Simulation summary

TaPd3Pt4 in I4/mmm; r2SCAN; B0 234 GPa
monoclinic ScCuSi3 in P2/m; r2SCAN; B0 112 GPa
triclinic Sr2La2MgRuO8 in P-1; r2SCAN; B0 132 GPa
rhombohedral CoHfF6 in R-3; r2SCAN+U; B0 12 GPa
čejkaite (Na4UO2(CO3)3) in Cc; r2SCAN; B0 44 GPa
orthorhombic Ca3Pd4In4 in Immm; r2SCAN; B0 75 GPa
orthorhombic HfIrGa2 in Cmcm; r2SCAN; B0 167 GPa
hexagonal ZrTiCS in P-6m2; r2SCAN; B0 178 GPa
trigonal Tl2Sn2Si2O7 in P-3m1; r2SCAN; B0 50 GPa
orthorhombic KNa2BO3 in Pmmn; r2SCAN; B0 54 GPa
orthorhombic MgB4O7 in Cmcm; r2SCAN; B0 221 GPa
Ba2Ag in C2/m; r2SCAN; B0 13 GPa
tetragonal Ta5GeSi2 in I4/mcm; r2SCAN; B0 225 GPa
Sc6PtAs2Se3 in C2/m; r2SCAN; B0 87 GPa
orthorhombic Ba3Ir2Ga3 in Cmcm; r2SCAN; B0 42 GPa
orthorhombic La2ScZrPt2 in Ibam; r2SCAN; B0 85 GPa